Calculated properties

compound & space group & theory & result \\
\hline
ScZnGa & No. 189 & DFT (r2SCAN) & mean atomic volume 17 A^3/atom \\
CoRhNi$_{4}$Zn$_{2}$C$_{2}$ & No. 139 & hybrid DFT (HSE06) & heat of formation 0.0 eV/atom \\